Crystal & Symmetry & Theory & Remark & Result \\
\hline
In5Sc3 & #65 & the RPA on formation and cohesion (on r²SCAN's orbitals) & from fcc In & RPA formation energy -0.402 eV atom⁻¹ \\
La3Ni4Ge4 & Immm & the RPA on formation and cohesion (on r²SCAN's orbitals) & - & RPA formation energy -0.70 eV atom⁻¹ \\
MnNi5 & Cmmm & the RPA on formation and cohesion (on r²SCAN's orbitals) & from α-Mn & RPA formation energy -0.125 eV atom⁻¹ \\
BLiSi & #216 & the RPA on formation and cohesion (on r²SCAN's orbitals) & - & RPA formation energy -0.18 eV atom⁻¹; atomisation energy per atom within the random phase approximation (RPA) 4.01 eV atom⁻¹ \\
NTi2Zr & #65 & the RPA on formation and cohesion (on r²SCAN's orbitals) & from hcp Zr and hcp Ti & RPA formation energy -1.01 eV atom⁻¹ \\
GePt3 & #140 & the RPA on formation and cohesion (on r²SCAN's orbitals) & - & RPA formation energy -0.33 eV atom⁻¹; atomisation energy per atom within the random phase approximation (RPA) 5.48 eV atom⁻¹ \\
hexagonal GeMnNi & #194 & the RPA on formation and cohesion (on r²SCAN's orbitals) & from α-Mn & RPA formation energy -0.301 eV atom⁻¹ \\
Co7Fe9 & #221 & the RPA on formation and cohesion (on r²SCAN's orbitals) & from ferromagnetic hcp Co & RPA formation energy -0.10 eV atom⁻¹ \\